formula; space group; system; functional; remark; result
HfZrO4; Pc; F on O's site next to Sr on Hf's site, polar orthorhombic phase, Hf and Zr in alternate (001) planes, charge -1, on the O site with 2 Hf at 2.04 to 2.13 Å and 1 Zr at 2.17 Å, atom: F with 1 Hf at 2.15 Å, 1 Zr at 2.15 Å, 1 Sr at 2.26 Å and 5 O at 2.35 to 2.77 Å, part of the defect; r2SCAN; -; Bader charge of F (ground state) -0.81 e
clean monoclinic ZrO2(-111) surface; -; "F atom (bonded to C; one of 6 alike) of intact adsorbed octafluorocyclobutane, 0.75 nm⁻² coverage"; r2SCAN on r2SCAN+rVV10 geometries; -; "Bader charge of F (ground state) -0.65 e; Bader charge of F (with the core hole, counting its charge) 0.08 e; adsorbate's gain of Bader electrons with the core hole (which overstates the charge transfer) 0.07; range of the initial-state F 1s shifts over the like atoms (highest less lowest) 0.24 eV"
TiN(111) with a complete NH monolayer at the would-be N positions; -; "F atom (bonded to Hf; accepting an H bond from N; one of 4 alike) of intact adsorbed HfF4, 1.08 nm⁻² coverage"; r2SCAN on r2SCAN+rVV10 geometries; an idealized termination; "Bader charge of F (ground state) -0.73 e; Bader charge of F (with the core hole, counting its charge) 0.01 e; adsorbate's gain of Bader electrons with the core hole (which overstates the charge transfer) 0.29; range of the initial-state F 1s shifts over the like atoms (highest less lowest) 0.08 eV"
SnO2(110) (rutile), hydroxylated, with 4.7 terminal OH/nm² and 4.7 bridging OH/nm²; -; "F atom (in C2F3O2; bonded to C; one of 3 alike) of the adsorbed product of the step OH* + CF3COOH → O2CCF3* + H2O, 0.78 nm⁻² coverage"; r2SCAN on r2SCAN+rVV10 geometries; the product may have lower forms; "Bader charge of F (ground state) -0.66 e; Bader charge of F (with the core hole, counting its charge) 0.07 e; adsorbate's gain of Bader electrons with the core hole (which overstates the charge transfer) 0.11"
4H-silicon carbide; P63mc; boron–fluorine complex (B(C)–F(i)), 4H polytype, charge +2, on the C site with 4 Si at 1.89 Å, atom: F with 1 B at 1.41 Å and 1 Si at 1.85 Å, part of the defect; r2SCAN; -; Bader charge of F (ground state) -0.97 e
bare (010)-oriented β-Ga2O3 surface; -; "F atom (bonded to Mo; F-Mo 1.86 Å) of intact adsorbed MoF6, 0.73 nm⁻² coverage"; r2SCAN on r2SCAN+rVV10 geometries; "the surface is metastable, as it has a lower form; partly dissociated, with a bond stretched by over 18%; at best metastable, as a reacted form is lower; a bond of the surface opens; less sure, as electrons probably drifted into a level that the hole pulls down"; "Bader charge of F (with the core hole, counting its charge) 0.05 e; adsorbate's gain of Bader electrons with the core hole (which overstates the charge transfer) 0.40"
bare Ge(100) in the p(2×2) buckled-dimer reconstruction; -; "F atom (bonded to Ge of the surface; F-surface Ge 1.76 Å) of reacted SF4 (split into F2S (on Ge) and 2 × F (on Ge)), 0.78 nm⁻² coverage"; r2SCAN on r2SCAN+rVV10 geometries; other products may be lower; "Bader charge of F (ground state) -0.72 e; Bader charge of F (with the core hole, counting its charge) 0.00 e; adsorbate's gain of Bader electrons with the core hole (which overstates the charge transfer) 0.24"
Si(100)-(2×1) with one OH and one H coadsorbed on each dimer in a non-alternating arrangement along the row; -; "F atom (bonded to Si of the surface; one of 2 alike) of reacted SF4 (split into F2S (with no bond to the surface) and 2 × F (on Si)), 0.85 nm⁻² coverage"; r2SCAN on r2SCAN+rVV10 geometries; "the surface is metastable, as it has a lower form; other products may be lower"; "Bader charge of F (ground state) -0.85 e; Bader charge of F (with the core hole, counting its charge) -0.06 e; adsorbate's gain of Bader electrons with the core hole (which overstates the charge transfer) 0.19; range of the initial-state F 1s shifts over the like atoms (highest less lowest) 0.08 eV"
RuO2; P42/mnm; interstitial F, another low site, F next to 2 Ru and 4 O, host O displaced off the lattice sites, 1.19 Å from the nearest ideal O site; r2SCAN; run without spin, though r2SCAN would give the crystal moments; "Bader charge of F -0.61 e; Bader volume of F 8.5 Å³"
Ta4N5; I4/m; F trapped at a vacancy of Ta, F next to 2 Ta and 3 N; r2SCAN; -; "Bader charge of F -0.70 e; Bader volume of F 9.4 Å³"
hydroxylated monoclinic HfO2 (-111) facet with 2.3 terminal OH and 2.3 μ-OH groups per nm²; -; "F atom (in F3S; bonded to S; F-S 1.70 Å) of reacted SF4 (split into F3S (on O) and F (on Hf)), 0.76 nm⁻² coverage"; r2SCAN on r2SCAN+rVV10 geometries; other products may be lower; "Bader charge of F (ground state) -0.65 e; Bader charge of F (with the core hole, counting its charge) 0.05 e; adsorbate's gain of Bader electrons with the core hole (which overstates the charge transfer) 0.26"
bare anatase TiO2(101); -; "F atom (in C4F6; bonded to C; F-C 1.30 Å) of reacted hexafluorobutadiene (rearranged), coverage 0.86 per nm²"; r2SCAN on r2SCAN+rVV10 geometries; other products may be lower; "Bader charge of F (ground state) -0.65 e; Bader charge of F (with the core hole, counting its charge) 0.07 e; adsorbate's gain of Bader electrons with the core hole (which overstates the charge transfer) 0.06"
hydroxylated (0001) slab of wurtzite ZnO (bridging OH: 5.6 nm⁻²); -; "F atom (bonded to C; one of 6 alike) of intact adsorbed hexafluoroacetylacetone (enol), 0.92 nm⁻² coverage"; r2SCAN on r2SCAN+rVV10 geometries; "the slab has an unscreened polarization field; a bond of the surface opens"; "Bader charge of F (ground state) -0.68 e; Bader charge of F (with the core hole, counting its charge) 0.06 e; adsorbate's gain of Bader electrons with the core hole (which overstates the charge transfer) 0.12; range of the initial-state F 1s shifts over the like atoms (highest less lowest) 0.22 eV"
clean h-La2O3(0001) surface; -; "F atom (bonded to 3 La of the surface; F-surface La 2.45 to 2.60 Å; one of 2 alike) of reacted NF3 (split into NO (with O from the slab, on La and O) and 3 × F (on La)), 0.83 nm⁻² coverage"; r2SCAN on r2SCAN+rVV10 geometries; "other products may be lower; a little less sure, as it converged slowly"; "Bader charge of F (with the core hole, counting its charge) -0.03 e; adsorbate's gain of Bader electrons with the core hole (which overstates the charge transfer) 0.23"
bare β-Si3N4(0001); -; "F atom (bonded to C; one of 2 alike) of intact adsorbed CHF3, coverage 0.67 per nm²"; r2SCAN on r2SCAN+rVV10 geometries; "the surface is metastable, as it has a lower form; at best metastable, as a reacted form is lower; less sure, as electrons probably drifted into a level that the hole pulls down"; "Bader charge of F (with the core hole, counting its charge) 0.07 e; adsorbate's gain of Bader electrons with the core hole (which overstates the charge transfer) 0.21"
zircon (ZrSiO4); -; fluorine–vacancy complex (F(O)–V(O)), charge +3, atom: F with 2 Zr at 2.11 to 2.22 Å and 2 O at 2.43 to 2.54 Å, part of the defect; r2SCAN; -; Bader charge of F (ground state) -0.76 e